{"formula": "Ti4NiGaN2", "sg": "P-6m2", "xc": "r2SCAN meta-GGA", "K [GPa]": 183}
{"formula": "Ba2MnTe2F2", "sg": "P-4m2", "xc": "r2SCAN meta-GGA", "site-averaged Mn spin moment (incl. induced contributions) [Bohr magnetons]": 4.86}
{"formula": "TaB2", "sg": "I4_1/amd", "xc": "r2SCAN meta-GGA", "mean atoms-in-molecules (AIM) charge on Ta [e]": 1.57, "mean atoms-in-molecules (AIM) charge on B [e]": -0.78}
{"formula": "La2Ni4Cu5", "sg": "Fmmm", "xc": "r2SCAN meta-GGA", "CIELAB lightness L*": 80, "a* value": 1, "b* value": 3, "CIELAB chroma C*": 3}
{"formula": "Zn3MnO4", "sg": "I-42m", "xc": "r2SCAN+U", "electron effective mass for density of states calculations [m_e]": 0.21, "effective DOS Nc (T = 300 K) [cm⁻³]": 2.4e+18, "energy of the next same-spin conduction band above the lowest conduction band [eV]": 3.61, "hole eff. mass [m_e]": 2.1, "DOS effective mass m*_DOS (holes) [m_e]": 4.5, "effective density of states at the valence band edge at 300 K [cm⁻³]": 2.4e+20}
{"formula": "Mg4Rh5In", "sg": "P4/mmm", "xc": "r2SCAN meta-GGA", "dNN(Mg–Rh) [Å]": 2.68, "dNN(Rh–In) [Å]": 2.73}
{"formula": "Ra3Cm2MoO9", "sg": "P-3m1", "xc": "r2SCAN meta-GGA", "total moment μ_tot [μB per formula unit]": 0.00}
{"formula": "Co2PdTe3", "sg": "P2_1/m", "xc": "r2SCAN+rVV10", "(ρλ)_max (worst transport axis) [×10⁻¹⁶ Ω m²]": 74.6, "current spin polarization [%]": 12}
{"formula": "Rb4AgCl6", "sg": "P4/mnc", "xc": "r2SCAN+rVV10", "valence-band hole effective mass within the ab plane [m_e]": 29, "c-axis hole effective mass [m_e]": 1.4}
{"formula": "Hf3Ni2Ir", "sg": "Cmmm", "xc": "r2SCAN meta-GGA", "main component Vzz of the EFG tensor at Ni [×10²¹ V/m²]": -0.26, "(Vxx − Vyy)/Vzz at the Ni site": 0.44, "magnitude of e²qQ/h at the Ni site [MHz]": 1.03, "max. NQR freq. (Ni) [MHz]": 0.532}
{"formula": "Cs3Ca2HgF9", "sg": "P-3m1", "xc": "r2SCAN meta-GGA", "atomic volume [A^3/atom]": 18.7}
{"formula": "Ca2AgAl2", "sg": "C2/m", "xc": "r2SCAN meta-GGA", "second-order elastic constant C11 [GPa]": 69.0, "second-order elastic constant C12 [GPa]": 36.6, "second-order elastic constant C13 [GPa]": 36.9, "second-order elastic constant C22 [GPa]": 79.1, "second-order elastic constant C23 [GPa]": 31.7, "second-order elastic constant C33 [GPa]": 74.3}
{"formula": "BaCaGeS4", "sg": "P2_1/m", "xc": "r2SCAN+rVV10 shifted to the HSE06 gap", "direct-transition absorption onset at α = 1 × 10⁴ cm⁻¹ [eV]": 3.66, "calculated onset–gap separation (E_onset − E_gap) [eV]": 0.22, "direct-transition absorption onset at α = 10 × 10⁴ cm⁻¹ [eV]": 4.53, "direct optical absorption coefficient α at λ = 589 nm [per μm]": 0.00, "ideal solar cell efficiency for a 0.5 μm thick absorber with direct absorption only [%]": 0.5}
{"formula": "Ta14WSn", "sg": "Cmmm", "xc": "r2SCAN meta-GGA", "(ρλ)_max (worst transport axis) [×10⁻¹⁶ Ω m²]": 13.9}
{"formula": "Rb4NaCe3S8", "sg": "R-3m", "xc": "r2SCAN+rVV10", "E_form [eV per atom]": -1.88}
{"formula": "Ca3CuGa2", "sg": "Pnma", "xc": "r2SCAN meta-GGA", "partial DOS of Ca 3d states at EF per eV and Ca atom": 0.40, "partial DOS of Cu 3d states at EF per eV and Cu atom": 0.11, "partial DOS of Ga 4s states at EF per eV and Ga atom": 0.018, "partial DOS of Ga 4p states at EF per eV and Ga atom": 0.97}